First-principles data

formula; symmetry; system; method; remark; smallest-magnitude principal value of the ¹⁹F hyperfine tensor [MHz]; principal value of A(¹⁹F) with the second-largest magnitude [MHz]; ¹⁹F principal hyperfine coupling constant (largest in magnitude) [MHz]; core-polarization contribution to the isotropic ¹⁹F hyperfine constant [MHz]
monoclinic HfO2; P21/c; Ti on Hf's site next to interstitial F, charge -2, spin 1/2, about C1 symmetry, nucleus: F with 3 Hf at 2.19 to 2.37 Å and 5 O at 2.28 to 2.52 Å, part of the defect, 3.25 Å from the atom with the most spin; HSE06 hybrid DFT; in a test radical the isotropic part was over 25% off the all-electron value; -3.67; -4.83; 5.00; -0.97
ordered Hf₀.₅Zr₀.₅O₂; No. 7; complex of a F dopant on an O site and a F dopant on an O site (FO–FO), polar orthorhombic phase, Hf and Zr in alternate (001) planes, charge +1, spin 1/2, on the O site with 1 Hf and 2 Zr at a mean 2.11 Å and the O site with 2 Hf and 1 Zr at a mean 2.11 Å, about C1 symmetry, nucleus: F with 2 Zr at 2.18 to 2.30 Å, 1 Hf at 2.23 Å and 1 O at 2.47 Å, part of the defect, 2.18 Å from the atom with the most spin; HSE06 hybrid DFT; "this charge is never the stable one; in a test radical the isotropic part was over 25% off the all-electron value"; -14.0; -15.2; 26.8; -4.90